Computed values

TiWN<sub>2</sub> [#187], (11-20) surface, thickness t = 4.3 Å by PBEsol => mean distance to the nearest neighbour 2.033 Å, distance between the film's outermost nuclei 2.690 Å, shortest distance between two atoms 1.991 Å
BiVSe<sub>4</sub> [#187], substitutional lead impurity at the bismuth site, substituted fraction x = 1/4 by PBE+D3(BJ) (remark: doubtful) => lattice constant c 13.05 Å
Ba<sub>2</sub>ZrTiO<sub>6</sub> [#99], neutral oxygen vacancy (next to 2 Zr), vs. pure elements, 30 atoms/cell by WC (remark: doubtful: it includes the strain energy of another functional's geometry) => formation energy 6.88 eV
CoNi<sub>4</sub>Al<sub>5</sub> [#123] by MEAM (force field) (remark: without LO-TO splitting) => highest zone-center phonon frequency 415 cm-1
Al3InGa2P3As3 [Cm], Si substituting for P (site 1 of 2), 1 in 9 by LDA (remark: doubtful: it includes the strain energy of another functional's geometry) => substitution energy 1.90 eV
ZnInAlO<sub>4</sub> [#160], (11-20) surface, thickness t = 4.9 Å by r2SCAN => ionization energy 5.86 eV
Ti<sub>7</sub>CrCN<sub>3</sub> [#5] by GFN1-xTB (tight binding) => volume 11.2 Å³/atom
GeSiO4 [P21] by PBEsol => volume 15.6 Å³/atom
FeSi-type cobalt monosilicide, (001) surface, thickness t = 8.8 Å by WC => work function 4.43 eV; vs expt.: CoSi (P213): work function 4.87 eV (polycrystal)
HfMoFe<sub>2</sub>Sb<sub>2</sub> [#160], (11-20) surface, thickness t = 8.4 Å by PBEsol (remark: doubtful) => work function 4.27 eV
HfZrTi2N4 [Pmmm], neutral Zr vacancy, 32-atom cell by PBEsol => density of states within about 0.4 eV of the Fermi level 0.366 states/eV per atom
Mg<sub>3</sub>Zn<sub>3</sub>S<sub>2</sub>Se<sub>3</sub>Te [#6] by r2SCAN => hole mass (harmonic mean over directions) 0.483 m_e, energy of mixing from Zn6S2Se3Te and Mg6S2Se3Te in the Pm structure 13.63 meV/atom